Within r2SCAN, an O atom (bonded to 2 In and 2 Zn at 1.98 to 2.20 Å) in glassy InGaZnO4 (defect-free, melt-quenched sample 4) (remark: such values missed their lab check; a learned potential made the glass) is found to have a C_Q (e²qQ/h) of ¹⁷O of -1.96 MHz and an asymmetry parameter of the nuclear quadrupole interaction of 0.67.